Calculated properties

## cubic gallium phosphide, N_P–Si_Ga, charge -1, Cs symmetry, local vibrational mode: the highest of 8, shared by the defect's N and Si
r²SCAN results
share of the mode's kinetic energy (on the defect's N): 0.76
share of the mode's kinetic energy (on the defect's Si): 0.23
angle of the motion from a ⟨100⟩ direction (for the defect's N): 9 degrees

## wurtzite zinc oxide [#186], Ag_Zn–Al_Zn, charge +1, C1 symmetry, local vibrational mode: the highest of 8, mainly a stretch of O-Al
r²SCAN results
share of the mode's kinetic energy (on an O 1.75 Å from the defect's Al): 0.61
share of the mode's kinetic energy (on the defect's Al): 0.36
angle of the motion from the c axis (for the defect's Al): 69 degrees

## cubic carbon [#227], Cᵢ–Hᵢ, charge 0, Cs symmetry, local vibrational mode: the 7th highest of 7, mostly of atoms other than the defect's H and C
r²SCAN results
share of the mode's kinetic energy (on a C 1.43 Å from the defect's C): 0.19
share of the mode's kinetic energy (on a nearby C, the higher in share of 2 such): 0.19
share of the mode's kinetic energy (on a C 1.44 Å from the defect's C): 0.18
share of the mode's kinetic energy (on a nearby C, the lower in share of 2 such): 0.12
share of the mode's kinetic energy (on the defect's C): 0.03

## wurtzite aluminum nitride, B_Al–Zr_Al, charge +1, C1 symmetry, local vibrational mode: the 3rd highest of 3 found about its light atoms, mostly of atoms other than the defect's B, in a phonon gap
r²SCAN results
remark: the structure may be metastable in r2SCAN; the defect has a further local mode, which wasn't calculated
share of the mode's kinetic energy (on an N 1.67 Å from the defect's B, the higher in share of 2 such): 0.16
share of the mode's kinetic energy (on an N 1.71 Å from the defect's B): 0.09
share of the mode's kinetic energy (on an N 1.64 Å from the defect's B): 0.08
share of the mode's kinetic energy (on an N 1.67 Å from the defect's B, the lower in share of 2 such): 0.07

## hexagonal gallium nitride, B_Ga–V_N, charge +1, C3v symmetry, local vibrational mode: the 2nd highest of 5, mostly of atoms other than the defect's B
r²SCAN results
share of the mode's kinetic energy (on an N 1.53 Å from the defect's B, the highest in share of 3 such): 0.31
share of the mode's kinetic energy (on an N 1.53 Å from the defect's B, the 2nd highest in share of 3 such): 0.31
share of the mode's kinetic energy (on an N 1.53 Å from the defect's B, the 3rd highest in share of 3 such): 0.30

## molybdenite (molybdenum disulfide) [#194], Se_S–Hᵢ, 2H polytype, at the measured lattice, charge -1, Cs symmetry, local vibrational mode: the 2nd highest of 3, a bend or wag of H across its bond to S
r²SCAN results
share of the mode's kinetic energy (on the defect's H): 0.97
share of the mode's kinetic energy (on an S 1.44 Å from the defect's H): 0.02
angle of the motion from the c axis (for the defect's H): 38 degrees

## orthorhombic hafnium oxide [#29], C_O defect, charge -2, at a 4-fold site of O, C1 symmetry, local vibrational mode: the only one
r²SCAN results
share of the mode's kinetic energy (on the defect's C): 0.82

## zinc-blende AlAs [F-43m], C on As's site next to interstitial H, charge 0, C3v symmetry, local vibrational mode: the 7th highest of 9, in a phonon gap
r²SCAN results
share of the mode's kinetic energy (on a nearby As, the 3rd highest in share of 3 such): 0.07

## alpha-quartz germanium dioxide [#152], Si_Ge–Si_Ge, charge 0, C1 symmetry, local vibrational mode: the 14th highest of 16, in a phonon gap
r²SCAN results
share of the mode's kinetic energy (on an O 1.63 Å from the defect's Si, the highest in share of 4 such): 0.23
share of the mode's kinetic energy (on an O 1.62 Å from the defect's Si, the highest in share of 3 such): 0.12
share of the mode's kinetic energy (on an O 1.62 Å from the defect's Si, the 2nd highest in share of 3 such): 0.12
share of the mode's kinetic energy (on one of the defect's two Si): 0.11
share of the mode's kinetic energy (on an O 1.63 Å from the defect's Si, the 2nd highest in share of 4 such): 0.09
share of the mode's kinetic energy (on an O 1.63 Å from the defect's Si, the 3rd highest in share of 4 such): 0.08

## cubic zinc sulfide, Al_Zn–Na_Zn, charge 0, Cs symmetry, local vibrational mode: the 4th highest of 5 found about its light atoms, mostly of atoms other than the defect's Al
r²SCAN results
remark: the defect has a further local mode, which wasn't calculated; may lie within the host's longitudinal optical band
share of the mode's kinetic energy (on a nearby S, the 3rd highest in share of 3 such): 0.06
share of the mode's kinetic energy (on a nearby Na): 0.03

## theta-Al2O3 [C2/m], vacancy of Al next to interstitial H, charge 0, C1 symmetry, local vibrational mode: the only one, mainly a stretch of O-H
r²SCAN results
share of the mode's kinetic energy (on the defect's H): 0.94
share of the mode's kinetic energy (on an O 0.97 Å from the defect's H): 0.06

## 4H-SiC [P63mc], As on Si's site next to P on Si's site, 4H polytype, charge 0, Cs symmetry, local vibrational mode: the 2nd highest of 2, mostly of atoms other than the defect's P, in a phonon gap
r²SCAN results
remark: the structure may be metastable in r2SCAN
share of the mode's kinetic energy (on a C 1.93 Å from the defect's P): 0.65
share of the mode's kinetic energy (on a nearby Si): 0.06

## m-zirconia, Si_Zr–Si_Zr, charge +1, C1 symmetry, local vibrational mode: the 3rd highest of 3, mainly a stretch of O-Si
r²SCAN results
share of the mode's kinetic energy (on an O 1.66 Å from the defect's Si): 0.54
share of the mode's kinetic energy (on an O 1.64 Å from the defect's Si): 0.21
share of the mode's kinetic energy (on the defect's Si with the shorter distance to its nearest O): 0.12
share of the mode's kinetic energy (on an O 1.65 Å from the defect's Si): 0.04
share of the mode's kinetic energy (on an O 1.77 Å from the defect's Si): 0.03

## β-Si3N4 [P63/m], Ge on Si's site next to Si on N's site, charge +2, Cs symmetry, local vibrational mode: the 2nd highest of 3, mostly of atoms other than the defect's Si, in a phonon gap
r²SCAN results
share of the mode's kinetic energy (on an N 1.72 Å from the defect's Si, the higher in share of 2 such): 0.42
share of the mode's kinetic energy (on an N 1.72 Å from the defect's Si, the lower in share of 2 such): 0.26

## hafnon (hafnium silicate), Ti_Hf–Hᵢ, charge 0, C1 symmetry, local vibrational mode: the 3rd highest of 3, a bend or wag of H across its bond to O, in a phonon gap
r²SCAN results
share of the mode's kinetic energy (on the defect's H): 0.63
share of the mode's kinetic energy (on an O 0.98 Å from the defect's H): 0.15
share of the mode's kinetic energy (on a nearby Si): 0.08
angle of the motion from the c axis (for the defect's H): 29 degrees

## HfZrO4 [Pc], N on O's site, polar orthorhombic phase, Hf and Zr in alternate (001) planes, charge +2, at a 3-fold site of O, C1 symmetry, local vibrational mode: the only one, mainly a stretch of O-N
r²SCAN results
share of the mode's kinetic energy (on the defect's N): 0.53
share of the mode's kinetic energy (on an O 1.40 Å from the defect's N): 0.45

## cubic gallium arsenide, B_Ga–V_Ga, charge -1, Cs symmetry, local vibrational mode: the 3rd highest of 3
r²SCAN results
share of the mode's kinetic energy (on the defect's B): 0.93
share of the mode's kinetic energy (on an As 2.17 Å from the defect's B): 0.03
angle of the motion from a ⟨100⟩ direction (for the defect's B): 21 degrees

## ZnTe [F-43m], Cl on Te's site next to P on Te's site, charge 0, Cs symmetry, local vibrational mode: the 5th highest of 9, mostly of atoms other than the defect's P and Cl, in a phonon gap
r²SCAN results
share of the mode's kinetic energy (on a Zn 2.33 Å from the defect's P, the higher in share of 2 such): 0.17
share of the mode's kinetic energy (on a Zn 2.33 Å from the defect's P, the lower in share of 2 such): 0.15
share of the mode's kinetic energy (on a Zn 2.34 Å from the defect's P): 0.12
share of the mode's kinetic energy (on a Zn 2.28 Å from the defect's P): 0.05

## cubic boron arsenide [#216], C_As–Si_B, charge 0, C3v symmetry, local vibrational mode: the 4th highest of 9, mostly of atoms other than the defect's C and Si, 2-fold degenerate, in a phonon gap
r²SCAN results
share of the mode's kinetic energy (on a B 1.72 Å from the defect's C, the highest in share of 3 such): 0.15
share of the mode's kinetic energy (on a B 1.72 Å from the defect's C, the 2nd highest in share of 3 such): 0.14
share of the mode's kinetic energy (on a B 1.72 Å from the defect's C, the 3rd highest in share of 3 such): 0.14
share of the mode's kinetic energy (on a nearby B, the highest in share of 4 such): 0.07
share of the mode's kinetic energy (on a nearby B, the 2nd highest in share of 4 such): 0.05
share of the mode's kinetic energy (on a nearby B, the 3rd highest in share of 4 such): 0.05

## zinc blende indium phosphide [#216], Mg_In–P_In, charge 0, C1 symmetry, local vibrational mode: the 10th highest of 12 found about its light atoms, in a phonon gap
r²SCAN results
remark: further local modes may be missing
share of the mode's kinetic energy (on the defect's Mg): 0.22
share of the mode's kinetic energy (on a P 2.25 Å from the defect's P): 0.12
share of the mode's kinetic energy (on a P 2.51 Å from the defect's Mg): 0.09
share of the mode's kinetic energy (on the defect's P): 0.08
share of the mode's kinetic energy (on a nearby In, the highest in share of 3 such): 0.07
share of the mode's kinetic energy (on a nearby In, the 2nd highest in share of 3 such): 0.07

## zinc-blende CdTe [F-43m], Ag on Cd's site next to Na on Cd's site, charge 0, Cs symmetry, local vibrational mode: the 2nd highest of 4 found about its light atoms, mostly of atoms other than the defect's Na
r²SCAN results
remark: may lie within the host's longitudinal optical band
share of the mode's kinetic energy (on a Te 3.11 Å from the defect's Na): 0.46
share of the mode's kinetic energy (on a nearby Te): 0.45
share of the mode's kinetic energy (on the defect's Na): 0.03

## C-type yttrium oxide, Al_Y–Oᵢ, charge -2, C1 symmetry, local vibrational mode: the highest of 5, shared by the defect's O and Al
r²SCAN results
share of the mode's kinetic energy (on the defect's O): 0.68
share of the mode's kinetic energy (on the defect's Al): 0.18
share of the mode's kinetic energy (on an O 1.80 Å from the defect's Al): 0.03
share of the mode's kinetic energy (on an O 1.79 Å from the defect's Al): 0.03
share of the mode's kinetic energy (on an O 1.83 Å from the defect's Al): 0.03
angle of the motion from a ⟨111⟩ direction (for the defect's O): 9 degrees

## bixbyite indium oxide, N_O–Ti_In, charge 0, C1 symmetry, local vibrational mode: the 2nd highest of 3, mostly of atoms other than the defect's N, in a phonon gap
r²SCAN results
remark: the structure may be metastable in r2SCAN
share of the mode's kinetic energy (on the defect's N): 0.02